Computed values

Within r2SCAN+rVV10, a top Zr atom (originally bonded to 6 F) carrying 3 H (the surface has 3 F fewer) on β-ZrF4(100) (1.54 nm² cell) is found to have a Bader charge of the Zr atom of 2.64 e, a total Bader charge of the ligands of -1.59 e, an outward displacement of the Zr atom of -0.35 Å, a length of the Zr atom's shortest bond to the surface of 2.08 Å and a number of the Zr atom's remaining bonds to the surface of 3.